Calculated properties

crystal; symmetry; system; method; remark; apparent basal-plane diffusion activation energy at 300 °C, Ca antisite–vacancy complex mechanism, formation plus migration [eV]; apparent basal-plane diffusion activation energy at 300 °C, Si antisite–vacancy complex mechanism, formation plus migration [eV]
calcium disilicide (CaSi2); #166; Si-rich by 0.2 at.%; RPBE + dilute-defect thermodynamics; "the same calculation in r2SCAN missed its lab check on diffusion in compounds; a lower path may exist"; 6.46; 1.02